| Formula | Space group | Case | Functional | Remark | Result | lab value |
|---|---|---|---|---|---|---|
| SnGeSiTe6 | Cc | - | SCAN | doubtful: it includes the strain energy of another functional's geometry | formation energy 0.01 eV per atom | - |
| ZrSnS2Se2 | C2 | +1.5% uniaxial strain along [010] | PBE0@PBE | - | computed band gap 2.72 eV | - |
| ordered Cd₀.₅Hg₀.₅S | P4̄m2, tetragonal | - | DFT-PBE | - | electron effective mass 0.04 electron masses | - |
| L10 titanium aluminide | - | cell parameters taken from TiGa | WC | - | elastic Debye temperature 572.9 K | - |
| Si₈CGe₇ | C2, monoclinic | - | PET-MAD-S 1.6 (machine-learned potential) | - | lowest optical phonon at the zone centre (negative if imaginary) 101.5 cm⁻¹ | - |
| MgMnO₂ | Cm, monoclinic | - | DFT-PBE | - | largest spin moment on one atom 4.216 μB | - |
| anatase hafnia | - | -2% isotropic strain within the (001) plane | PBE0@PBE | - | computed band gap 7.24 eV | unstrained HfO2 (phase not stated): band gap = 5.8 eV |
| ordered InP₀.₂₅As₀.₂₅Sb₀.₅ | R3m, rhombohedral | - | SevenNet-l3i5 (machine-learned potential) | - | formation energy -0.15 eV per atom | - |
| Ti₃Co₃Ge₂Si | P6̄2m, hexagonal | -3% isotropic strain within the (0001) plane | DFT-PBEsol | doubtful | energy relative to the unstrained cell 21.86 meV/atom | - |
| MnSe (manganese selenide) | Pmc2₁, orthorhombic | uniaxial strain ε = -1% along [100] | DFT (LDA) | - | lattice constant a 3.908 Å; lattice constant b 6.633 Å; lattice constant c 6.628 Å; density 5.177 g/cm³; mean distance to the nearest neighbour 2.398 Å; shortest distance from Se to its first shell of neighbours 2.398 Å | unstrained MnSe (Fm-3m): density = 5.45 g/cm³ |
| NbTiO4 | I-4m2 | on the lattice of NbWO4 | BLYP | - | density of states within about 0.2 eV of the Fermi level 0.562 states/eV per atom | - |
| ordered LaAg₂Mg₀.₅Cd₀.₅ | P4/mmm, tetragonal | - | DFT-r2SCAN | - | formation energy -0.26 eV per atom | - |
| ordered Ti₀.₅Zr₀.₅O₂ | R3̄m, rhombohedral | pressure: 10 GPa | DFT-PBEsol | - | hole mass (harmonic mean over directions) 0.719 m_e | - |
| In₄Ga₂P₃As₃ | Cm, monoclinic | uniaxial strain ε = +2% along [001] | DFT-PBEsol | - | energy relative to the unstrained cell 1.919 meV/atom; uniaxial stress, positive in tension 1.292 GPa | - |
| Pt₃Cd₃Ga₂ | Pmm2, orthorhombic | pressure: 4 GPa | RPBE | - | density of states within about 0.2 eV of the Fermi level 0.326 states/eV per atom | - |
| ordered Cd₀.₅Zn₀.₅S₀.₅Se₀.₅ | Pmm2, orthorhombic | -0.8% isotropic strain within the (001) plane | DFT-PBE | - | lattice constant a 4.042 Å; lattice constant b 4.091 Å; lattice constant c 5.943 Å; density 4.881 g/cm³; mean distance to the nearest neighbour 2.457 Å; shortest distance from S to its first shell of neighbours 2.392 Å | - |